With r2SCAN meta-GGA, we obtain for an O atom (bonded to 2 In and 2 Zn; to 1 In and 2 Zn without the defect; 3.45 Å from the defect) at an O vacancy (charge +2; the missing O was bonded to 1 Ga and 2 Zn; nearest metals Zn at 2.4 Å, Ga at 2.5 Å, Zn at 2.7 Å, Zn at 3.0 Å and Zn at 3.4 Å) in a-InGaZnO (In:Ga:Zn = 5:1:3) (remark: such values missed their lab check; a learned potential made the glass; includes a lasting rearrangement of the glass) a NQCC C_Q for ¹⁷O of -2.50 MHz and an asymmetry parameter η of the electric field gradient tensor of 0.36.
With r2SCAN meta-GGA, we obtain for defect complex of an oxygen vacancy and an added sulfur atom near the a-Al$_{2}$O$_{3}$/a-InGaZn$_{4}$O$_{7}$ heterointerface (0.2 angstroms inside the Al$_{2}$O$_{3}$ (amorphous) from interface 1) (remark: one site in one model; shallow levels aren't counted) an equilibrium trap charge state with E$_{F}$ at E$_{v}$ of a-InGaZn$_{4}$O$_{7}$ of 2 e and an equilibrium defect charge in the n-type limit, E$_{F}$ = E$_{C}$ of amorphous InGaZn$_{4}$O$_{7}$ of 0.00 e.
Calculations on the gas-phase dissociation TiCpMe⁺ → TiCp⁺ + CH3 with ωB97M-V//ωB97X-D3(BJ) (remark: not checked against measurements) yield a D(0 K) of 2.25 eV.
Calculations on half-Heusler NiZnSb with RPBE + Boltzmann transport with electron-phonon scattering (remark: the same calculation in r2SCAN missed its lab check) yield an intrinsic (phonon-limited) resistivity ρ at 295 K of 10.2 μΩ-cm and an EMFP at 295 K (ρλ product / phonon-limited resistivity) of 10.2 nm.
With PBE0-D3(BJ)//ωB97X-D3(BJ), we obtain for the gas-phase dissociative ionization e⁻ + As(OEt)3 → As(OEt)2 + OEt⁺ (rearranged) + 2 e⁻ (remark: not checked against measurements) a thermodynamic threshold energy at 0 K of 9.50 eV.
Calculations on the gas-phase reaction Ti(NH2)(OMe)3 → Ti(OMe)3 + NH2 with r2SCAN-D4//PBE0-D3(BJ) (remark: not checked against measurements) yield a bond-breaking enthalpy at 298 K of 343.1 kJ mol⁻¹.
With ωB97M-V with measured sublimation enthalpies and rev-vdW-DF2's formation energy of the solid, we obtain for the reaction NbBr5(g) + Si2Cl6(g) + 11/2 H2(g) → NbSi2(s) + 5 HBr(g) + 6 HCl(g) (remark: this method missed its lab check) a change in enthalpy on reaction, ΔH, at 298 K of 4.85 eV.
With r2SCAN-D4//ωB97X-D3(BJ), we obtain for the gas-phase dissociative ionization e⁻ + TiEt → Ti + C2H5⁺ + 2 e⁻ (remark: not checked against measurements; a ground state's spin is unsure) a thermodynamic threshold energy at 0 K of 10.80 eV.
Calculations on the H-transfer step from adsorbed NHNH to the Ru(10$\bar{1}$1) surface, NHNH* → NHN* + H* with rev-vdW-DF2 (remark: not checked against measurements) yield a reaction energy E$_{rxn}$, non-interacting separate adsorbates of -0.14 eV.
Calculations on the gas-phase dissociative electron attachment e⁻ + ZrCpCl2 → ZrCpCl⁻ + Cl with ωB97M-V//ωB97X-D3(BJ) (remark: not checked against measurements; a ground state's spin is unsure) yield a thermodynamic threshold energy at 0 K of 4.49 eV.
Calculations on an In atom (bonded to 6 O; 3.42 Å from the defect) at an O vacancy holding two H (charge 0; as two H on metals; the missing O was bonded to 3 In and 1 Zn; nearest metals In at 2.1 Å, Zn at 2.3 Å, In at 2.5 Å, In at 2.6 Å and Zn at 3.4 Å) in a-InGaZnO (In:Ga:Zn = 1:1:2) with r2SCAN meta-GGA (remark: not checked against measurements; a learned potential made the glass; includes a lasting rearrangement of the glass; with the core hole its sign may differ) yield an initial-state contribution to the In 1s binding energy shift from the average over In atoms in the defect-free film of -0.04 eV and an In 1s binding energy shift in the initial-state approximation, relative to the same atom without the defect of 0.24 eV.
With HSE06 hybrid DFT, we obtain for a N interstitial defect in 4H-SiC (minimum-energy configuration at every charge state) (remark: not checked against measurements) a relaxation volume ΔV$_{rel}$ of the -1 charge state, Fermi energy at the valence band edge of 10.5 Å3, a defect relaxation volume in charge state -1 at E$_{F}$ = E$_{CBM}$ of 10.2 Å3, a ∂E^f/∂ε$_{biax}$, (001) plane, tensile ε > 0, q = -1, E$_{F}$ = VBM of -364 meV/%, a dE_f/dε for uniaxial stress ∥ [100] (ε > 0 in tension, q = -1, E$_{F}$ = E$_{VBM}$, min. over orientations) of -221 meV/% and a strain coefficient of the formation energy (tension positive) for uniaxial loading along [100] with free lateral relaxation, most positive over orientations, charge -1, Fermi level at E$_{V}$ of 10 meV/%.
Calculations on aluminum at the Σ17 (410)[001] symmetric tilt boundary in face-centered cubic copper (area per solute atom of 0.79 nm²) with r2SCAN meta-GGA (remark: not checked against measurements) yield a surface binding energy of the solute relative to a substitutional site in bulk Cu, negative for binding, for the site inherited from the cleaved boundary of -0.07 eV.
With HSE06 at r2SCAN's lattice, we obtain for B on Si's site next to interstitial H in HfSiO4 (space group I41/amd) (charge 0, C1 symmetry, local vibrational mode: the 3rd highest of 4) (remark: its lab check passed, but had no case like this; may lie within the host's longitudinal optical band) a harmonic wavenumber of 1151 1/cm.
Calculations on Al-doped polar orthorhombic Hf$_{0.5}$Zr$_{0.5}$O$_{2}$ (Pca2₁) with Al on 6.25% of cation sites and charge-compensating vacancies on 1.56% of O sites ((111) layer under equibiaxial strain of 0%, one Hf$_{15}$Zr$_{15}$Al$_{2}$O$_{63}$ special quasi-random cell, domain-wall-free switching through Pbcm with oxygen displaced across the cation layers) with r2SCAN+rVV10 (remark: this method missed its lab check; real films switch at far lower fields) yield an E$_{c}$,int from the path's maximum slope, forward direction of 17.6 MV/cm and an intrinsic coercive field from the maximum slope of the switching path, backward of 15.6 MV/cm.
Calculations on a free-standing (111) film of 2 cation layers cut from polar orthorhombic (Pca21) Hf0.5Zr0.5O2 (polar axis c, Hf and Zr in alternate planes, with 1 × (F⁻ added on the positive face and O replaced by F on the negative face) per 45 Å² cell) with r2SCAN+rVV10 (remark: not checked against measurements) yield a surface stress component parallel to the 7.14 Å lattice vector (positive = tensile) of 3.71 N/m, a surface stress component perpendicular to the 7.14 Å axis (positive in tension) of 3.01 N/m and a magnitude of the surface shear stress along the 7.14 Å cell edge of 0.05 N/m.
Calculations on the reaction N-H* + HfCl4 → N-HfCl3* + HCl (first ligand exchange) on TiN(111), with a full layer of NH in the places of the next N (0.93 nm² cell) with rev-vdW-DF2//r2SCAN+rVV10 (remark: not checked against measurements) yield an E$_{ads}$ before reaction (negative = bound) of -1.32 eV, an overall reaction energy, from separated reactants to separated products of -1.04 eV, a reaction energy ΔE, separated reactants → adsorbed products (before desorption) of -1.44 eV and an E$_{des}$ (product) of 0.40 eV.
Calculations on the removal of one surface atom as GeF4(g) on initially bare Si0.5Ge0.5(100), with buckled dimers (p(2×2)), after adsorbing 9.8 F per nm² (surface unit cell of 1.23 nm²) with r2SCAN+rVV10 (remark: not checked against measurements; a rebuilt layer, which a real surface needn't reach; an upper bound; one random arrangement of the alloy) yield a lowest-energy removal cost among the sites examined, any ligands taken off the surface of 6.18 eV.
With r2SCAN+rVV10//rev-vdW-DF2, we obtain for the H-transfer step from adsorbed HN(CH$_{3}$)$_{2}$ to the Rh(111) surface, HN(CH$_{3}$)$_{2}$* → N(CH$_{3}$)$_{2}$* + H* (remark: not checked against measurements; the slab's lower magnetic state isn't used) a reaction energy E$_{rxn}$, non-interacting separate adsorbates of 0.03 eV.
Calculations on the recoil ejection of SiH from the surface of initially bare Si(100), with buckled dimers (p(2×2)), then modified (added H: 5.1 per nm²) (kick along the outward normal to the group SiH as a whole, which has 3 Si-Si bonds to the surface and whose Si lies 1.39 Å below the highest atom, 1.18 nm² cell at 0 K) with PBEsol on r2SCAN geometries (remark: the same calculation in r2SCAN missed its lab check on differences between elements' cohesive energies) yield an unrelaxed removal energy of neutral SiH (all atoms fixed) of 7.03 eV.
Calculations on L12 ScRh$_{3}$ (r2SCAN-optimized geometry) with r2SCAN + Boltzmann transport with a constant mean free path (remark: not checked against measurements) yield a transverse ordinary magnetoresistance Δρ/ρ$_{0}$ (three-axis mean, B × mean free path = 100 T·nm) of 0.99 %, a transverse ordinary magnetoresistance Δρ/ρ$_{0}$ (three-axis mean, B × mean free path = 1000 T·nm) of 33 %, an orbital magnetoresistance with field parallel to current (average of three axes, B times mean free path = 100 T nm) of 0.35 % and an orbital magnetoresistance with field parallel to current (average of three axes, B times mean free path = 1000 T nm) of 4.0 %.
Calculations on a Co interstitial defect in sapphire (Al$_{2}$O$_{3}$) (q = +3) with r2SCAN meta-GGA (remark: such values missed their lab check) yield an initial-state chemical shift of the O 1s binding energy with respect to the defect-free host, averaged over 6 atoms located 1.9 Å from the center of the defect of 2.49 eV and an initial-state chemical shift of the oxygen 1s binding energy for one atom 3.3 Å from the centre of the defect, referenced to the perfect lattice of 1.19 eV.
Calculations on Mo(CO)6 on am-InGaZnO4 with a surface OH concentration of 6.9×10¹⁴ cm⁻² (coverage 0.86 per nm², intact) with RPBE-D3//r2SCAN+rVV10 (remark: not checked against measurements; one small patch, and a learned potential made the glass; the surface is metastable, as it has a lower form) yield a ΔE$_{ads}$ (negative means binding) of -0.71 eV.
Calculations on aqueous-phase [Hf(CH$_{3}$O$_{3}$S)(OH)$_{3}$(H$_{2}$O)$_{2}$] (octahedral, singlet, ligand bound by 1 sulfuryl O; ligand, in any protonation state: methanesulfonate) with ωB97M-V/SMD//B3LYP-D4 with 12 explicit outer waters yield a summed IAO partial charge of the outer waters of -0.09 e.
With optB88-vdW//rev-vdW-DF2, we obtain for CH$_{3}$NHC/Mo(110) (remark: the same calculation in rev-vdW-DF2 missed its lab check) a ΔE$_{f}$ (vs. CH$_{4}$(g), NH$_{3}$(g), H$_{2}$(g)) of 1.12 eV.
Calculations on one Sb interstitial in carbon-doped oxide (SiCOH) with one in four bridges being CH$_{2}$ (for q = 0, averaged over cells with only the lowest-energy site of each counted) with HSE06 on r2SCAN geometries (remark: not checked against measurements; the glass is a bond-switching model) yield a solution energy relative to an isolated Sb atom of -0.32 eV.
With a collision-limit estimate on PBE0-D3(BJ), we obtain for the gas-phase reaction Cd(NEtMe)2 → Cd(NEtMe) + NEtMe (remark: not checked against measurements) an upper bound on log10(k∞/s⁻¹) at 200 °C of -1.9, an upper bound on log10(k∞/s⁻¹) at 300 °C of 2.0 and an upper bound on log10(k∞/s⁻¹) at 400 °C of 4.7.
With r2SCAN + harmonic transition-state theory, we obtain for a regular In-O bond near the interface of amorphous Al2O3 on amorphous InGaZnO4 (3.3 Å into the amorphous InGaZnO4 from interface 2, total charge 0, reaction: In-O + HF → In-F + H-O) (remark: one path at one site in one model; more than one step, with one saddle converged; only H's modes are counted; no tunnelling; not checked against measurements) a KIE (k$_{H}$/k$_{D}$) of the reverse reaction at 125 °C of 1.2 and a KIE (k$_{H}$/k$_{D}$) of the reverse reaction at 400 °C of 1.2.
With PBEsol ΔSCF on r2SCAN+rVV10 geometries, we obtain for an O atom (bonded to Mo, and to Mg of the surface; O-Mo 1.71 Å, O-surface Mg 2.18 Å) of intact adsorbed MoO2Cl2 on clean MgO(100) (θ = 0.71 nm⁻²) (remark: its lab check passed, but had no case like this; a bond of the surface opens; less sure, as electrons probably drifted into a level that the hole pulls down) an E$_{B}$(O 1s) (adsorbate-free surface E$_{vac}$ = 0, calibrated to one experimental line) of 535.83 eV and an O 1s relative binding energy (substrate line set to zero) of 1.79 eV.
With r2SCAN+rVV10, we obtain for monolayer Bi2Se3 on a polar monolayer of α-In2Se3 (1×1 on 1×1 cells, the polar layer strained to fit, the polar layer's dipole away from Bi2Se3, which lies on its sixfold side) (remark: not checked against measurements) a binding energy between the layers of 17.50 meV Å⁻², an interlayer gap Δz between the interfacial atomic planes of 2.880 Å and a transferred electron density Δn from the polar layer to Bi$_{2}$Se$_{3}$ of -1.97 ×10¹² cm⁻².
With r2SCAN+rVV10, we obtain for the reaction C2H5S* → C2H4 + SH* at a full inhibitor layer of ethanethiol (bound by EtSH → C2H5S* + ½ H2; 6.1 per nm²) on bare W(110) (1.48 nm² cell) (remark: this method missed its lab check on layers' densities and losses) an E$_{rxn}$, separated final state of 1.35 eV.
With HSE06 hybrid DFT, we obtain for defect complex of an oxygen vacancy and an added hydrogen atom near the a-Al$_{2}$O$_{3}$/a-InGa$_{3}$Zn$_{2}$O$_{8}$ heterointerface (4.9 angstroms inside the InGa$_{3}$Zn$_{2}$O$_{8}$ (amorphous) from interface 1) (remark: one site in one model; not checked against measurements) a binding energy of H relative to interstitial H at 5.5 Å into the amorphous InGa$_{3}$Zn$_{2}$O$_{8}$, positive for bound, E$_{F}$ at the a-InGa$_{3}$Zn$_{2}$O$_{8}$ CBM of -0.17 eV.